Computed values

At the r²SCAN level, tetragonal MoNi2Cu (P4/mmm) (remark: doubtful) shows a mean Fermi velocity of 3.630 10⁵ m/s.
According to r²SCAN, tetragonal MgZr2Ti (P4/mmm) (remark: doubtful) has a mean Fermi velocity of 2.645 10⁵ m/s.
At the r²SCAN level, cubic ZrAu2Ga (Fm-3m) (remark: doubtful) shows a mean Fermi velocity of 7.846 10⁵ m/s.
According to HSE, cubic RuPb (Pm-3m) has a mean Fermi velocity of 7.065 10⁵ m/s.
At the AM05 level, tetragonal PtTe3 (P4/mmm) (remark: doubtful) shows a mean Fermi velocity of 9.657 10⁵ m/s.
According to HSE, orthorhombic Nb3In (Cmmm) (remark: doubtful) has a mean Fermi velocity of 4.971 10⁵ m/s.
At the WC level, hexagonal LaIrZn (P-6m2) (remark: doubtful) shows a mean Fermi velocity of 3.536 10⁵ m/s.
At the GGA-PBEsol level, tetragonal ZrZn (P4/mmm) (remark: doubtful) shows a mean Fermi velocity of 3.003 10⁵ m/s, a Drude plasma energy (mean over directions) of 1.957 eV and a resistivity times mean free path, ρλ (mean over directions) of 52.25 10⁻¹⁶ Ω m².
At the GGA-PBEsol level, InSn (P63/mmc) (remark: doubtful) shows a mean Fermi velocity of 10.46 10⁵ m/s.
At the HSE level, cubic Au3Zn (Pm-3m) (remark: doubtful) shows a mean Fermi velocity of 13.02 10⁵ m/s.
At the HSE level, MgSn (P-6m2) (remark: doubtful) shows a mean Fermi velocity of 12.45 10⁵ m/s.
According to DFT-LDA, tetragonal HfTi2Zn (P4/mmm) (remark: doubtful) has a mean Fermi velocity of 2.123 10⁵ m/s.
At the r²SCAN level, tetragonal ZnNbPt2 (P4/mmm) (remark: doubtful) shows a mean Fermi velocity of 6.308 10⁵ m/s.
At the HSE level, hexagonal YIr (P63/mmc) (fixed LaIr cell) shows a mean Fermi velocity of 3.380 10⁵ m/s.
At the optPBE-vdW level, rhombohedral Pd (R-3m) (remark: doubtful) shows a mean Fermi velocity of 2.153 10⁵ m/s.
According to HSE, rhombohedral Sn2AsTe (R-3m) (remark: doubtful) has a mean Fermi velocity of 7.830 10⁵ m/s.